Calculated properties

ordered GeSe0.75Te0.25 (space group P2_1/m)
functional: LDA
hole effective mass mh* harmonically averaged over directions: 0.461 m_e

MgZnAg4Si2S8 (space group Amm2)
functional: r2SCAN
remark: doubtful
hole effective mass mh* harmonically averaged over directions: 1.149 m_e

RhTeBr (space group C2/m), free-standing 2D crystal, 2 monolayers
functional: r²SCAN+D3(BJ)
hole effective mass mh* harmonically averaged over directions: 1.533 m_e

Sn4PtS5Se5 (space group Cm), free-standing 2D crystal, 2 monolayers
functional: rev-vdW-DF2
hole effective mass mh* harmonically averaged over directions: 0.413 m_e

Ga2AlP2Sb (space group Cm)
functional: TASK
remark: doubtful
hole effective mass mh* harmonically averaged over directions: 0.236 m_e

β-Mg2P2O7
functional: PBEsol
hole effective mass mh* harmonically averaged over directions: 2.180 m_e
polycrystalline shear modulus in the Voigt-Reuss-Hill approximation: 67.30 GPa
Hill-averaged Young's modulus: 171.3 GPa
VRH Poisson's ratio: 0.273
vL (polycrystal): 8.270 km/s
speed of sound (shear waves, polycrystal): 4.624 km/s

Cs8AgAu3Bi4 (space group C2/m)
functional: r2SCAN
hole effective mass mh* harmonically averaged over directions: 1.528 m_e
energy relative to the composition-weighted average of Cs2AuBi and Cs2AgBi in their Cmcm forms: 0.897 meV atom⁻¹

NbSe2Cl2 (space group P-1)
functional: r²SCAN+D3(BJ)
hole effective mass mh* harmonically averaged over directions: 2.287 m_e